First-principles data

| crystal | symmetry | case | method | result |
|---|---|---|---|---|
| Pt-Ag-Cu-Al compound PtAgCuAl3 | Pmm2 | neutral Al_Cu, 24-atom supercell | DFT-r2SCAN | density of electronic states g(E) within roughly 0.4 eV on either side of the Fermi level 0.364 states/eV per atom |
| Ba4B2N4O | Cmce | Ga_B, substituted fraction x = 1/8 | DFT-PBEsol | substitution energy 3.62 eV |
| Ba2Mg4GaSn3 | P-4m2 | neutral Mg vacancy (site 2 of 3), 30-atom cell | SOGGA11 | density of electronic states g(E) within roughly 0.4 eV on either side of the Fermi level 0.460 states/eV per atom |
| InGa3As2Sb2 | Fmm2 | - | DFT-PBEsol | average nearest-neighbor distance around In (CN = 4) 2.710 Å |